Relaxed structures from a DFT study of Li on Ga's site at the threading screw (c-type) dislocation in GaN (P63mc)

They can include metastable forms and reference structures, such as a clean host or a free molecule. Learned potentials proposed many of the starting structures, and made any amorphous part.

The defect in the dipole's cell (Ga335LiN336, charge -2), relaxed in r2SCAN:
672
Lattice="17.5781 -19.2567 2.5678 20.6375 19.2567 -2.5087 0 0 10.3674" pbc="T T T"
N 15.362 13.318 -1.367
N 16.958 10.546 -1.327
N 23.309 10.567 -1.301
N 24.898 13.326 -1.287
N 20.135 10.554 -1.236
N 18.543 13.316 -1.174
N 21.721 13.325 -1.152
N 23.3 16.09 -0.981
Ga 13.749 8.71 -0.908
Ga 26.524 8.715 -0.895
N 20.121 16.082 -0.932
Ga 15.336 11.469 -0.786
Ga 15.346 5.956 -0.653
Ga 24.923 5.979 -0.692
Ga 16.939 8.712 -0.676
Ga 23.328 8.724 -0.67
Ga 24.927 11.468 -0.731
Ga 20.137 8.714 -0.596
Ga 18.533 11.462 -0.608
Ga 21.729 11.468 -0.591
Ga 16.927 14.211 -0.555
Ga 18.544 5.964 -0.509
Ga 21.742 5.964 -0.522
Ga 23.324 14.216 -0.502
Ga 23.361 3.209 -0.379
Ga 20.125 14.211 -0.447
Ga 16.957 3.215 -0.327
Ga 20.156 3.218 -0.289
N 4.262 3.242 -0.244
Ga 18.517 16.952 -0.221
Ga 21.71 16.96 -0.212
Ga 12.199 0.465 0.026
Ga 15.383 0.469 -0.007
Ga 18.566 0.469 0
Ga 21.748 0.474 0
N 32.844 3.225 0.023
N 7.503 3.233 0.064
N 9.268 0.389 0.24
Ga 2.647 2.288 0.241
Ga 23.377 -2.271 0.359
Ga 5.838 2.287 0.36
Ga 34.476 2.271 0.397
N 28.195 -3.251 0.474
Ga 13.823 -2.284 0.483
Ga 26.547 -2.232 0.531
N 9.056 5.956 0.508
N 31.237 5.957 0.474
N 29.613 3.176 0.637
Ga 31.274 2.204 0.656
N 10.622 8.714 0.702
N 29.659 8.724 0.731
Ga 24.97 -5.017 0.772
N 8.95 -3.149 0.78
N 10.742 3.221 0.814
N 7.432 -5.929 0.922
Ga 12.242 -5.028 0.909
Ga 10.636 -2.247 0.941
Ga 9.056 2.388 0.878
Ga 7.4 5.037 0.878
Ga 32.874 5.008 0.854
N 28.075 5.952 0.913
N 12.223 5.954 0.978
N 13.792 8.712 1.048
Ga 10.65 -7.777 1.141
Ga 26.56 -7.783 1.082
N 26.488 8.725 1.061
Ga 28.117 -5.012 1.194
N 31.345 -3.148 1.195
N 29.312 -0.301 1.171
Ga 8.989 7.789 1.155
N 15.38 11.472 1.169
N 24.901 11.492 1.225
N 5.819 -3.168 1.322
N 26.488 3.169 1.281
Ga 29.709 4.975 1.299
N 15.37 5.93 1.304
N 24.898 5.955 1.262
N 16.959 8.703 1.279
N 23.311 8.722 1.284
N 18.551 11.469 1.346
Ga 9.064 -4.991 1.365
N 13.799 3.144 1.443
Ga 10.586 5.032 1.396
N 18.548 5.94 1.446
N 21.728 5.945 1.434
N 20.136 8.709 1.358
N 21.724 11.481 1.362
N 16.974 14.231 1.399
Ga 7.478 -7.78 1.497
Ga 29.734 -7.777 1.454
N 34.519 -3.172 1.541
Ga 29.639 -2.219 1.491
Ga 12.164 7.799 1.543
Ga 28.116 7.778 1.534
N 20.138 14.236 1.506
N 23.312 14.249 1.453
N 16.968 3.17 1.63
N 23.332 3.172 1.583
Ga 31.298 -5.015 1.708
N 7.17 -0.375 1.669
N 28.127 0.292 1.683
N 20.149 3.179 1.668
Ga 13.749 10.556 1.659
Ga 26.524 10.551 1.713
N 18.553 16.992 1.733
N 21.723 16.999 1.742
Ga 5.879 -5.038 1.789
N 4.178 -0.394 1.814
Ga 28.103 2.212 1.759
Ga 26.529 5.026 1.782
Ga 15.344 7.794 1.846
Ga 24.93 7.797 1.838
Ga 7.402 -2.257 1.894
N 1.045 -0.414 1.866
N 32.939 -0.406 1.907
N 36.102 -0.418 1.938
N 15.407 0.398 1.949
N 24.955 0.386 1.887
Ga 13.753 5.035 1.873
Ga 16.939 10.545 1.902
Ga 23.333 10.553 1.927
Ga 15.343 13.298 1.858
Ga 24.931 13.309 1.94
N 12.25 0.294 1.981
N 18.576 0.418 1.955
N 21.758 0.418 1.954
Ga 18.541 7.796 1.999
Ga 21.739 7.796 1.997
Ga 20.137 10.546 1.993
Ga 12.233 2.224 2.06
Ga 16.951 5.046 2.098
Ga 23.344 5.039 2.063
Ga 18.537 13.29 2.055
Ga 21.733 13.299 2.077
Ga 4.255 -2.284 2.196
Ga 32.89 -2.312 2.187
N 2.632 2.35 2.196
Ga 24.953 2.278 2.233
Ga 20.148 5.048 2.155
Ga 23.329 16.051 2.246
N 15.425 -16.024 2.317
N 18.63 -16.021 2.26
N 17.007 -2.338 2.275
N 20.196 -2.333 2.251
N 23.4 -2.34 2.319
Ga 8.811 0.345 2.314
Ga 15.383 2.291 2.319
N 5.814 2.379 2.309
Ga 20.132 16.04 2.295
N 13.832 -2.361 2.434
Ga 18.567 2.3 2.391
Ga 21.76 2.3 2.375
N 34.461 2.338 2.356
N 17.014 -13.288 2.51
N 20.221 -13.285 2.516
N 18.605 -5.076 2.482
N 21.802 -5.073 2.527
N 26.634 -2.423 2.516
N 18.612 -10.551 2.61
N 17.008 -7.816 2.631
N 20.209 -7.812 2.617
N 15.413 -5.083 2.584
Ga 26.559 -0.504 2.634
Ga 2.616 0.46 2.599
Ga 5.727 0.473 2.591
N 13.804 -13.289 2.661
N 23.432 -13.287 2.697
N 15.407 -10.554 2.688
N 21.817 -10.55 2.687
N 25 -5.07 2.728
Ga 17.003 -0.454 2.696
Ga 20.181 -0.448 2.69
Ga 23.377 -0.44 2.701
Ga 34.522 0.443 2.705
Ga 31.413 0.464 2.728
Ga 37.678 0.452 2.68
N 31.238 2.336 2.653
Ga 17.033 -16.973 2.814
N 13.811 -7.82 2.797
N 23.41 -7.81 2.754
Ga 13.845 -0.459 2.754
N 8.969 2.271 2.833
N 7.428 5.063 2.832
N 32.845 5.054 2.812
N 12.202 -10.543 2.911
N 25.02 -10.547 2.921
N 12.23 -5.093 2.862
N 10.68 -2.422 2.901
N 26.606 -7.788 3.04
Ga 18.613 -3.203 2.973
Ga 21.802 -3.191 3.002
Ga 4.212 3.213 2.983
Ga 15.425 -14.227 3.133
Ga 18.616 -14.221 3.067
N 10.61 -7.776 3.099
Ga 15.441 -3.212 3.066
Ga 10.721 -0.536 3.111
N 9.035 7.773 3.112
Ga 21.802 -14.218 3.153
Ga 17.019 -11.473 3.242
Ga 20.205 -11.465 3.245
Ga 17.025 -5.964 3.203
Ga 20.206 -5.953 3.179
N 28.213 -5.031 3.158
Ga 25.002 -3.172 3.171
Ga 32.858 3.167 3.239
Ga 15.429 -8.725 3.344
Ga 18.613 -8.714 3.258
Ga 21.797 -8.707 3.324
Ga 23.389 -5.944 3.305
N 9.011 -4.995 3.326
Ga 7.384 3.183 3.276
N 29.63 5.006 3.263
Ga 13.828 -11.477 3.391
Ga 23.389 -11.462 3.407
N 29.786 -7.779 3.413
Ga 13.851 -5.98 3.384
Ga 12.302 -3.244 3.366
N 10.63 4.977 3.358
Ga 24.979 -8.699 3.54
N 7.435 -7.76 3.455
N 29.9 -2.263 3.464
N 12.205 7.761 3.501
N 28.068 7.788 3.491
Ga 12.237 -8.716 3.571
Ga 26.561 -5.926 3.606
N 13.788 10.542 3.614
Ga 10.647 -11.488 3.679
Ga 10.655 -5.943 3.728
N 5.848 -4.985 3.747
N 31.389 -5.018 3.664
Ga 28.186 -3.167 3.691
N 27.906 2.241 3.72
N 26.449 5.046 3.736
Ga 8.984 5.935 3.732
Ga 31.274 5.917 3.699
N 26.489 10.56 3.669
N 13.794 4.992 3.831
N 15.373 7.773 3.802
N 24.89 7.806 3.791
N 15.375 13.32 3.811
Ga 9.063 -8.71 3.9
Ga 28.151 -8.696 3.874
N 7.433 -2.175 3.853
Ga 29.579 3.166 3.867
Ga 10.575 8.715 3.929
N 16.959 10.547 3.856
N 20.136 10.554 3.947
N 23.311 10.564 3.881
N 24.9 13.324 3.896
Ga 9.083 -3.171 3.984
N 12.241 2.181 4.004
Ga 10.569 3.146 4.006
N 23.299 5.027 4.018
N 18.547 7.786 3.953
N 21.721 7.793 3.95
Ga 29.7 8.703 3.957
N 18.547 13.315 4.01
N 21.725 13.323 4.031
Ga 7.48 -5.941 4.148
Ga 29.735 -5.94 4.05
N 32.987 -2.267 4.138
N 16.961 5.017 4.053
N 20.131 5.028 4.108
Ga 28.099 5.949 4.141
N 4.262 -2.236 4.152
N 24.856 2.243 4.189
Ga 12.156 5.943 4.205
N 23.305 16.088 4.202
N 15.376 2.25 4.273
N 18.547 2.265 4.345
N 21.709 2.267 4.328
Ga 13.748 8.714 4.275
Ga 26.522 8.714 4.289
N 20.133 16.08 4.25
Ga 31.323 -3.213 4.422
Ga 15.339 11.472 4.396
Ga 5.902 -3.183 4.546
N 26.297 -0.62 4.537
Ga 29.745 -0.626 4.498
N 5.86 0.535 4.523
Ga 26.472 3.245 4.546
Ga 15.344 5.958 4.53
Ga 24.917 5.978 4.489
Ga 16.939 8.713 4.507
Ga 23.328 8.722 4.512
Ga 24.927 11.467 4.452
N 16.961 -0.494 4.65
N 20.13 -0.492 4.641
N 23.274 -0.499 4.645
N 2.664 0.501 4.55
N 34.543 0.494 4.648
N 37.703 0.493 4.631
Ga 20.136 8.715 4.588
Ga 18.534 11.462 4.576
Ga 21.731 11.467 4.592
Ga 16.934 14.213 4.632
N 13.769 -0.51 4.71
N 31.352 0.39 4.702
Ga 13.743 3.206 4.665
Ga 18.541 5.966 4.674
Ga 21.737 5.966 4.663
Ga 20.13 14.21 4.736
Ga 23.326 14.215 4.682
N 17.021 -16.919 4.77
Ga 34.52 -3.228 4.772
Ga 23.329 3.213 4.818
N 18.584 -3.234 4.927
Ga 7.514 -0.407 4.907
Ga 27.819 0.52 4.87
N 4.26 3.24 4.939
Ga 16.951 3.216 4.856
Ga 20.143 3.22 4.897
N 18.612 -14.176 5.021
N 15.384 -3.237 5.022
N 21.785 -3.236 4.957
Ga 4.271 -0.453 5.048
Ga 18.536 16.957 4.961
Ga 21.717 16.96 4.971
N 15.412 -14.184 5.088
N 21.809 -14.167 5.107
N 20.202 -5.972 5.133
N 25 -3.241 5.131
Ga 1.077 -0.464 5.094
Ga 32.964 -0.504 5.119
N 10.467 -0.407 5.091
N 17.008 -11.446 5.195
N 20.21 -11.441 5.197
N 18.606 -8.709 5.211
N 16.997 -5.974 5.157
Ga 36.117 -0.473 5.165
Ga 12.197 0.464 5.209
Ga 15.379 0.469 5.176
Ga 18.558 0.468 5.182
Ga 21.725 0.47 5.18
Ga 24.887 0.454 5.166
N 7.501 3.232 5.247
N 32.813 3.196 5.199
N 13.803 -11.455 5.346
N 15.401 -8.713 5.298
N 21.811 -8.71 5.278
N 13.792 -5.97 5.341
N 23.409 -5.974 5.261
N 12.164 -3.211 5.329
N 23.415 -11.447 5.361
N 9.268 0.389 5.422
Ga 2.645 2.287 5.423
Ga 15.423 -16.063 5.543
Ga 18.612 -16.051 5.488
N 12.197 -8.711 5.528
N 25.019 -8.713 5.496
Ga 17.001 -2.286 5.504
Ga 20.187 -2.282 5.479
Ga 23.376 -2.268 5.543
Ga 5.837 2.286 5.543
N 10.607 -11.478 5.637
N 26.628 -5.945 5.563
Ga 34.465 2.268 5.585
Ga 17.014 -13.306 5.738
Ga 20.199 -13.296 5.745
N 10.591 -5.941 5.687
Ga 18.606 -5.038 5.711
N 28.3 -3.129 5.655
Ga 13.822 -2.285 5.666
N 9.055 5.955 5.691
N 31.228 5.953 5.656
Ga 18.607 -10.547 5.84
N 28.202 -8.717 5.832
Ga 20.202 -7.789 5.846
Ga 15.422 -5.043 5.814
Ga 21.793 -5.031 5.755
Ga 26.57 -2.232 5.766
N 29.556 3.19 5.806
Ga 13.823 -13.319 5.885
Ga 23.383 -13.297 5.922
Ga 15.419 -10.557 5.917
Ga 21.795 -10.542 5.916
N 9.021 -8.707 5.856
Ga 17.015 -7.797 5.861
Ga 31.222 2.252 5.892
N 10.62 8.711 5.885
N 29.659 8.73 5.914
Ga 13.829 -7.801 6.026
Ga 23.389 -7.783 5.983
N 29.797 -5.936 6.004
Ga 24.974 -5.013 5.958
N 8.951 -3.151 5.963
N 10.74 3.22 5.996
Ga 32.865 5.003 6.036
Ga 12.232 -10.561 6.137
Ga 24.983 -10.543 6.147
N 7.433 -5.931 6.105
Ga 12.242 -5.03 6.093
Ga 10.636 -2.247 6.125
Ga 9.055 2.387 6.061
Ga 7.399 5.036 6.061
N 28.061 5.975 6.095
N 12.221 5.953 6.162
N 13.79 8.709 6.231
N 26.484 8.736 6.245
Ga 10.648 -7.781 6.325
Ga 26.571 -7.762 6.264
Ga 8.988 7.787 6.338
Ga 28.157 -4.942 6.361
N 31.387 -3.13 6.385
N 24.866 5.999 6.441
N 15.385 11.458 6.351
N 24.899 11.497 6.408
Ga 9.064 -4.992 6.548
N 5.822 -3.17 6.505
N 26.404 3.292 6.476
Ga 29.691 4.993 6.486
N 15.367 5.93 6.487
N 16.959 8.699 6.462
N 20.132 8.712 6.542
N 23.299 8.738 6.466
N 18.549 11.47 6.53
N 21.72 11.487 6.545
Ga 29.736 -7.764 6.641
N 13.796 3.144 6.626
Ga 10.585 5.031 6.58
N 18.544 5.941 6.629
N 21.718 5.953 6.618
N 16.972 14.231 6.587
N 23.311 14.251 6.637
Ga 7.478 -7.782 6.681
N 34.542 -3.171 6.73
N 27.483 0.603 6.664
Ga 12.162 7.798 6.727
Ga 28.114 7.794 6.72
N 20.137 14.238 6.69
N 16.961 3.172 6.814
N 23.302 3.185 6.771
Ga 13.748 10.553 6.84
Ga 31.32 -5.003 6.885
Ga 29.854 -2.067 6.944
N 7.171 -0.376 6.851
N 20.135 3.183 6.853
Ga 26.523 10.559 6.898
N 18.553 16.994 6.916
N 21.721 16.999 6.926
Ga 5.88 -5.039 6.972
N 1.06 -0.414 7.048
N 4.183 -0.395 6.997
Ga 28.008 2.292 7.016
Ga 26.495 5.096 6.984
Ga 15.343 7.793 7.029
Ga 24.916 7.824 7.025
Ga 15.351 13.276 7.043
Ga 7.403 -2.258 7.077
N 33.049 -0.37 7.066
N 36.142 -0.414 7.12
N 15.397 0.398 7.132
N 18.552 0.419 7.137
N 21.695 0.42 7.133
N 24.797 0.379 7.109
Ga 13.751 5.035 7.057
Ga 16.941 10.539 7.086
Ga 23.328 10.563 7.112
Ga 24.93 13.313 7.125
N 12.245 0.294 7.164
Ga 12.231 2.223 7.244
Ga 23.335 5.049 7.247
Ga 18.54 7.796 7.183
Ga 21.735 7.802 7.18
Ga 20.135 10.548 7.177
Ga 18.537 13.292 7.238
Ga 16.948 5.046 7.282
Ga 20.143 5.05 7.339
Ga 21.731 13.302 7.261
N 18.626 -16.023 7.443
Ga 4.259 -2.285 7.379
N 20.181 -2.336 7.436
Ga 32.936 -2.27 7.372
N 29.94 -0.237 7.45
N 2.638 2.35 7.38
Ga 24.94 2.277 7.398
Ga 23.328 16.053 7.43
N 15.415 -16.028 7.5
N 23.367 -2.35 7.501
N 17 -2.34 7.459
Ga 8.811 0.344 7.496
Ga 15.379 2.291 7.503
N 5.817 2.378 7.492
N 34.492 2.357 7.543
Ga 20.13 16.041 7.479
N 13.829 -2.361 7.618
Ga 18.559 2.3 7.574
Ga 21.746 2.299 7.557
N 17.01 -13.291 7.692
N 20.219 -13.286 7.699
N 18.6 -5.079 7.665
N 21.794 -5.082 7.709
N 26.605 -2.373 7.727
N 13.794 -13.3 7.841
N 18.609 -10.554 7.793
N 17.005 -7.819 7.815
N 20.205 -7.817 7.8
N 15.411 -5.085 7.768
Ga 2.625 0.461 7.783
Ga 5.731 0.472 7.775
N 31.31 2.448 7.836
N 23.43 -13.289 7.879
N 15.403 -10.559 7.871
N 21.815 -10.552 7.87
N 23.406 -7.812 7.937
N 24.991 -5.072 7.91
Ga 13.84 -0.459 7.938
Ga 16.989 -0.455 7.881
Ga 20.146 -0.451 7.877
Ga 23.289 -0.452 7.896
Ga 26.513 -0.399 7.906
Ga 31.552 0.549 7.928
Ga 34.578 0.458 7.895
Ga 37.702 0.456 7.865
Ga 17.028 -16.973 7.996
N 13.809 -7.822 7.98
N 12.229 -5.094 8.045
N 8.97 2.27 8.016
N 7.428 5.061 8.015
N 32.875 5.102 7.99
N 25.016 -10.553 8.102
N 12.199 -10.546 8.094
N 10.679 -2.422 8.085
Ga 18.614 -14.222 8.25
N 26.598 -7.804 8.218
Ga 15.437 -3.214 8.25
Ga 18.604 -3.207 8.157
Ga 21.783 -3.204 8.186
Ga 4.215 3.213 8.167
Ga 15.421 -14.229 8.316
Ga 21.8 -14.219 8.336
N 10.61 -7.775 8.282
N 28.189 -5.068 8.315
Ga 24.977 -3.166 8.341
Ga 10.719 -0.536 8.296
N 9.034 7.769 8.296
Ga 17.016 -11.475 8.425
Ga 20.203 -11.467 8.428
Ga 18.61 -8.717 8.442
Ga 17.021 -5.966 8.387
Ga 20.2 -5.958 8.363
Ga 32.914 3.226 8.431
N 29.664 5.051 8.442
Ga 15.427 -8.727 8.527
Ga 21.794 -8.709 8.507
Ga 23.382 -5.946 8.489
N 9.011 -4.994 8.51
Ga 12.301 -3.245 8.55
Ga 7.386 3.182 8.46
N 10.63 4.975 8.542
Ga 13.825 -11.481 8.573
Ga 23.387 -11.465 8.589
N 7.435 -7.756 8.638
N 29.782 -7.784 8.598
Ga 13.85 -5.981 8.568
Ga 24.973 -8.708 8.721
N 12.205 7.758 8.685
N 28.072 7.796 8.677
Ga 12.236 -8.717 8.754
Ga 26.546 -5.946 8.778
N 31.406 -5.064 8.836
N 29.843 -2.462 8.847
N 13.788 10.536 8.797
Ga 10.646 -11.486 8.862
Ga 10.655 -5.942 8.912
N 5.847 -4.983 8.931
Ga 28.119 -3.232 8.883
N 28.032 2.333 8.903
N 26.457 5.07 8.937
Ga 8.984 5.932 8.916
Ga 31.298 5.945 8.879
N 26.488 10.563 8.854
N 7.433 -2.174 9.037
Ga 29.669 3.195 9.025
N 13.796 4.991 9.015
N 15.374 7.771 8.986
N 24.889 7.812 8.979
Ga 9.063 -8.706 9.083
Ga 28.147 -8.7 9.057
N 18.547 7.785 9.137
N 21.722 7.793 9.135
Ga 10.574 8.708 9.113
Ga 29.704 8.709 9.141
Ga 29.729 -5.941 9.226
Ga 9.082 -3.171 9.168
N 12.244 2.18 9.189
Ga 10.571 3.144 9.191
N 16.964 5.016 9.237
N 23.306 5.03 9.203
Ga 7.479 -5.938 9.332
N 32.974 -2.258 9.323
N 4.262 -2.235 9.336
N 20.136 5.027 9.293
Ga 28.119 5.951 9.322
Ga 29.807 -0.566 9.417
N 24.902 2.257 9.361
Ga 12.157 5.941 9.389
N 15.381 2.249 9.457
N 18.555 2.265 9.529
N 21.73 2.268 9.514
Ga 31.359 -3.285 9.628
Ga 5.901 -3.182 9.73
N 2.664 0.501 9.735
N 5.86 0.535 9.707
Ga 26.551 3.23 9.679
N 26.466 -0.562 9.826
N 16.967 -0.492 9.836
N 20.145 -0.487 9.831
N 23.305 -0.496 9.847
N 34.543 0.489 9.849
N 37.704 0.494 9.818
Ga 13.746 3.205 9.849
N 13.772 -0.509 9.895
N 31.411 0.503 9.9
N 17.036 -16.915 9.953
Ga 34.516 -3.222 9.95
N 18.586 -3.232 10.111
N 21.783 -3.236 10.142
Ga 7.515 -0.406 10.091
Li 27.841 0.696 10.123
N 18.618 -14.173 10.204
N 15.385 -3.235 10.206
Ga 4.271 -0.453 10.232
N 15.424 -14.171 10.271
N 21.81 -14.167 10.29
N 16.999 -5.971 10.341
N 20.201 -5.972 10.317
N 24.983 -3.251 10.301
Ga 1.077 -0.464 10.279
Ga 32.94 -0.492 10.31
N 10.468 -0.406 10.276
Ga 24.958 0.45 10.286
N 17.012 -11.441 10.379
N 20.212 -11.44 10.381
N 18.607 -8.707 10.395
N 23.404 -5.978 10.445
Ga 36.118 -0.475 10.351
N 23.413 -11.451 10.544
N 13.814 -11.435 10.527
N 15.405 -8.705 10.481
N 21.81 -8.711 10.461
N 13.793 -5.966 10.524
N 12.165 -3.209 10.513
Ga 15.447 -16.049 10.727
Ga 18.621 -16.047 10.672
N 12.201 -8.702 10.711
N 25.011 -8.725 10.679
N 26.602 -5.982 10.74
Ga 17.003 -2.285 10.688
Ga 20.189 -2.281 10.663
N 10.616 -11.455 10.818
Ga 17.023 -13.299 10.922
Ga 20.203 -13.295 10.929
N 10.591 -5.938 10.871
Ga 18.606 -5.036 10.895
Ga 21.792 -5.031 10.94
Ga 18.611 -10.544 11.024
N 9.021 -8.701 11.04
N 28.197 -8.727 11.016
Ga 17.017 -7.793 11.045
Ga 20.202 -7.788 11.031
Ga 15.423 -5.041 10.998
Ga 13.846 -13.293 11.071
Ga 23.383 -13.3 11.107
Ga 15.427 -10.546 11.101
Ga 21.795 -10.542 11.1
Ga 13.832 -7.795 11.21
Ga 23.387 -7.786 11.167
N 29.782 -5.954 11.186
Ga 24.979 -10.551 11.332
Ga 12.24 -10.548 11.321
